{"formula": "orthorhombic Ta₃WB₄", "sg": "Amm2", "xc": "DFT-r2SCAN", "L* value": 79, "redness (a*)": -1, "CIE b*": 8, "C* (CIELAB color)": 8}
{"formula": "monoclinic Sr₃Al₂Ge₂", "sg": "C2/m", "xc": "DFT-r2SCAN", "L* value": 70, "redness (a*)": 1, "CIE b*": -2, "C* (CIELAB color)": 2}
{"formula": "orthorhombic Pd₃Cu₃Au₂", "sg": "Pmmm", "xc": "DFT-r2SCAN", "L* value": 82, "redness (a*)": 1, "CIE b*": 6, "C* (CIELAB color)": 6}
{"formula": "Mg2CuAu", "sg": "Fm-3m", "xc": "DFT-r2SCAN", "L* value": 93, "redness (a*)": -3, "CIE b*": 0.00, "C* (CIELAB color)": 3}